Simulation summary

1. C₈H₄F₄N₂O (P1̄): r²SCAN+rVV10 shifted to the HSE06 gap principal refractive index at 589 nm (axis inclined 39° to c) 1.44, principal refractive index at 589 nm (13° from b) 1.82, n (λ = 589 nm, E at 49° to a) 2.00
2. C₁₄H₂₀CuN₄O₁₂Zn (P1̄): r²SCAN+rVV10 shifted to the HSE06 gap n (λ = 589 nm, E at 28° to a) 1.57, principal refractive index at 589 nm (63° from b) 2.15, principal refractive index at 589 nm (39° from b) 2.16
3. Tl₃TiSb₃S₈ (R3̄m): r²SCAN+rVV10 shifted to the HSE06 gap refractive index perpendicular to the c axis at 589 nm 2.96, real part of the refractive index for E ∥ c at 589 nm 4.30
4. RbTlCeF₆ (P4₂nm): r²SCAN shifted to the HSE06 gap refractive index perpendicular to the c axis at 589 nm 1.56, real part of the refractive index for E ∥ c at 589 nm 1.58